Calculated properties

Compound, System, Theory, Remark, Excess stress per face along the cell's 3.10 Å edge (positive if tensile) [N/m], Excess stress per face perpendicular to the cell's 3.10 Å edge (positive if tensile) [N/m], Magnitude of the shear excess stress per face along the cell's 3.10 Å edge [N/m]
"wurtzite AlN (0001) slab model (space group P63mc, 5 cation layers, no substrate)", "bare, faces named by its polarization as cut", r²SCAN+rVV10, "not checked against measurements; the film left that phase as it relaxed, and what it became depends on the search", -16.25, -16.25, 0.00